Simulation summary

Formula	Symmetry	Theory	Shear modulus (VRH average) [GPa]	Young's modulus (Voigt–Reuss–Hill average) [GPa]	Second-order elastic constant C11 [GPa]	Second-order elastic constant C12 [GPa]	Second-order elastic constant C13 [GPa]	Second-order elastic constant C33 [GPa]
RbCaSbI6	P312	PET-OMAD-S (machine-learned potential)	3.55	9.42	18.76	10.90	5.94	8.58